2H-tungsten disulfide [P63/mmc], interstitial As atom (As_i) by DD-RSH-CAM => nearest-neighbour As–S distance, charge state +2 2.46 Å, nearest-neighbour As–S distance, charge state -1 2.05 Å
gaseous Cu2(C11H23N2O)2 in the saturated vapor over solid Cu2(C11H23N2O)2 (C11H23N2O has SMILES CC(C)N=C([N-]C(C)C)OC(C)(C)C), Pbca molecular crystal, 4 f.u. per primitive cell by PBE0-D4//rev-vdW-DF2 (remark: the same calculation in rev-vdW-DF2 missed its lab check on differences between like compounds; melting and decomposition are ignored; this method overstates metal-organics' vapor pressures, on average over tenfold) => equilibrium mole fraction at the temperature corresponding to a vapor pressure of 1 mmHg 1